First-principles data

[PET-OMAD-S (machine-learned potential)] NbTa3S8 [Cm, #8], neutral vacant Ta site (site 1 of 2), 24-site supercell, all Δμ = 0 relative to the elemental phases (remark: doubtful: it includes the strain energy of another functional's geometry): formation enthalpy = 5.9 eV
[DFT-PBE] InAlO3 [R32], neutral In-on-Al antisite, 40-atom cell, from the pure elements: formation enthalpy = 3.8 eV
[DFT (r2SCAN)] Ni6CoMn [P4/mmm, #123], neutral vacant Mn site, 32-site supercell, all Δμ = 0 relative to the elemental phases (remark: doubtful: it includes the strain energy of another functional's geometry): formation enthalpy = 2.6 eV
[PET-OMat-S (machine-learned potential)] SrSi2 [Pnma], neutral Sr vacancy (9-fold site), 24-atom cell, Si-rich: formation enthalpy = 2.3 eV
[DFT-PBEsol] Ni20B6Sn3 [Fm-3m], neutral Ni vacancy (14-fold site), 29-atom cell, from the pure elements: formation enthalpy = 1.2 eV
[DFT (r2SCAN)] V2H [I4_1/amd, #141], neutral O interstitial, 24-atom supercell, V-rich conditions (remark: doubtful): formation enthalpy = -3.0 eV
[DFT-PBE] Si2CGe [R3m, #160], neutral vacant C site, 28-site supercell, all Δμ = 0 relative to the elemental phases: formation enthalpy = -0.9 eV
[rev-vdW-DF2] H2MnO2 [C2/m, #12], neutral vacant O site, 30-site supercell, all Δμ = 0 relative to the elemental phases: formation enthalpy = 3.5 eV
[DFT-PBEsol] α-Ga2O3 [R-3c, #167], neutral vacant Ga site, 40-atom supercell, Ga-rich conditions: formation enthalpy = 9.3 eV
[DFT-PBE] In2AlP2As [Imm2], neutral Al vacancy, 30-atom cell, from the pure elements: formation enthalpy = 4.4 eV
[AM05] Ba3ZrSn2O9 [P-3m1], neutral Sn vacancy, 45-atom cell, from the pure elements (remark: doubtful: it includes the strain energy of another functional's geometry): formation enthalpy = 10.8 eV
[DFT-PBEsol] AlB2-type NbB2, neutral vacant Nb site, 24-atom supercell, Nb-rich conditions: formation enthalpy = 2.4 eV
[PET-OMat-S (machine-learned potential)] Cd2SSe [R3m], neutral Se vacancy (site 1 of 2), 32-atom cell, from the pure elements: formation enthalpy = 2.7 eV
[PET-OMat-S (machine-learned potential)] Nb2TaCN2 [P-6m2, #187], neutral vacant Nb site, +1.5% biaxial strain in the (0001) plane of the ordered structure, 24-atom supercell, referenced to the pure elements: formation enthalpy = 4.9 eV
[DFT-PBE] AlBi2ScO6 [R3, #146], neutral Al on the Bi site (site 2 of 2), 30-site supercell, all Δμ = 0 relative to the elemental phases (remark: doubtful: it includes the strain energy of another functional's geometry): formation enthalpy = -2.9 eV
[PET-OMat-S (machine-learned potential)] ilmenite-type TaLiO3, neutral Li self-interstitial, 40-site supercell, all Δμ = 0 relative to the elemental phases: formation enthalpy = -1.3 eV